formula & case & method & remark & lower end of the Rh–Rh bond-length range [Å] & longest Rh–Rh bond length [Å] & substrate–adsorbate bond distance d(Rh–Co) [Å] \\
\hline
uncovered (111) face of rhodium & surface Rh atom (bonded to 9 Rh, and to Co of the adsorbate; level with the adsorbate-free surface's top heavy atom) beside the adsorbed product of the step CoCp(CO)2 → Co(C5H5)(CO)* + CO*, surface coverage 1.01 nm⁻² & r²SCAN+rVV10 & the product may have lower forms & 2.64 & 2.71 & 2.40 \\